MACE-MPA-0 (machine-learned potential) gives FeNi4 (I4/m) an energy of formation of -0.06 eV per atom.
SevenNet-0 (machine-learned potential) gives HgTe (P6₃/mmc) an energy of formation of -0.12 eV per atom. When HgTe (F-43m) is measured, the formation enthalpy is -33.9 kJ/mol, or -0.176 eV/atom (298 K).
SevenNet-0+D3(BJ) (machine-learned potential) predicts that PbCs₂F₂Br₄ (C2/m) (remark: doubtful: it relaxed to a cell whose proportions differ from the given one's by over 8%) has an energy of formation of -1.72 eV per atom.
RPA@r²SCAN gives WGe₂ (I4/mmm) an energy of formation of 0.06 eV per atom.
RPA@r²SCAN gives Au₂Nb₃ (I4/mmm) an energy of formation of -0.18 eV per atom.
LDA predicts that NbVCo6 (P-6m2) (remark: doubtful: it includes the strain energy of another functional's geometry) has an energy of formation of -0.24 eV per atom.
LDA gives K2MgCl2I2 (I4/mmm) an energy of formation of -1.89 eV per atom.
r2SCAN gives Al₂Ti₅W (P-4m2) an energy of formation of -0.21 eV per atom.
r2SCAN gives Ga₂AuRh₂MnTi₂ (P-4m2) an energy of formation of -0.59 eV per atom.
optPBE-vdW predicts that BaPdMnGa (R3m) has an energy of formation of -0.32 eV per atom.
HSE06+D3(BJ) predicts that C₁₆H₄Cl₄Bi₄ (P-1) (remark: doubtful: it includes the strain energy of another functional's geometry) has an energy of formation of 0.41 eV per atom.
r²SCAN+rVV10 predicts that ZnHfMg (P4/nmm) has an energy of formation of -0.11 eV per atom.
RPA@r²SCAN gives MoZr₄N₄ (I4/m) an energy of formation of -1.50 eV per atom.
MS-PBEl predicts that Ti6Fe5Al (Immm) (remark: doubtful: it includes the strain energy of another functional's geometry) has an energy of formation of -0.38 eV per atom.
HSE06 predicts that SnMg₂Ge₂O₈ (C2/m) has an energy of formation of -2.05 eV per atom.
BEEF-vdW gives PbMn₄Sr₂Si₃ (Amm2) (remark: doubtful: it includes the strain energy of another functional's geometry) an energy of formation of -0.16 eV per atom.